Computed values

Within DFT-r2SCAN, Y2IrAl4Ge2 [I4/mmm] is found to have a reflectance (450 nm) of 45 %, a reflectance (550 nm) of 43 %, a reflectance (633 nm) of 42 % and a reflectance (650 nm) of 44 %. Within DFT-r2SCAN, Ca3Cu4Ge4 [Immm, No. 71] is found to have a reflectance (450 nm) of 40 %, a reflectance (550 nm) of 46 %, a reflectance (633 nm) of 48 % and a reflectance (650 nm) of 48 %. La3Ni2In3 [P-62m] was studied in DFT-r2SCAN, where its reflectance (450 nm) equals 51 %, its reflectance (550 nm) equals 55 %, its reflectance (633 nm) equals 57 % and its reflectance (650 nm) equals 58 %. ScRuRh2B [P4/mmm] was studied in DFT-r2SCAN, where its reflectance (450 nm) equals 59 %, its reflectance (550 nm) equals 52 %, its reflectance (633 nm) equals 49 % and its reflectance (650 nm) equals 48 %.